Calculated properties

formula & space group & case & functional & formation energy [eV per atom] \\
\hline
Tl$_{2}$CuGaF$_{6}$ & I4/mmm & NSP calculation & r2SCAN+U & -2.21 \\
NbSe$_{2}$Cl$_{2}$ & P$\bar{1}$ & - & r2SCAN+rVV10 & -1.17 \\
NaTlF$_{4}$ & P3 & - & r2SCAN & -2.37 \\
aluminium monoselenide & R3m & - & r2SCAN+rVV10 & -0.82 \\
SrPtGa & Pnma & - & r2SCAN & -0.87 \\
LaCu$_{3}$Ga$_{4}$O$_{12}$ & C2/m & - & r2SCAN & -1.72 \\
W$_{2}$Br$_{3}$Cl$_{3}$ & P$\bar{6}$2m & - & HSE06+D3 & -0.63 \\
LiZnBO$_{3}$ & Cc & - & r2SCAN & -2.25 \\